With DFT (PBEsol), we obtain for the band of the O-H stretch of hydrogen-bonded OH bonded to two Hf (one mode per cell) at the reacting site before the step O-H* + O-HfCl3* → (O)2HfCl2* + HCl (earlier: HfCl4 binds at O-H and loses Cl as HCl) on OH-terminated amorphous HfO2 (6.7 OH nm⁻²) (in-plane cell area of 1.2 nm²) (remark: not checked against measurements; one small patch, and a learned potential made the glass) an IR band intensity per simulation cell (electric field along the surface normal) of 300 km/mol. Calculations on the band of the O-H stretch of hydrogen-bonded OH bonded to Hf (one mode per cell) at the reacting site before the step O-H* + O-Hf(OH)3* → (O)2Hf(OH)2* + H2O (earlier: HfCl4 binds at O-H and loses Cl as HCl, then H2O replaces the grafted group's Cl with OH, releasing HCl (three times)) on OH-terminated amorphous SiO2 (4.1 OH nm⁻²) (in-plane cell area of 1.5 nm²) with rev-vdW-DF2 (remark: one small patch, and a learned potential made the glass) yield a mean length of the bonds involved in the stretch of 0.974 angstrom.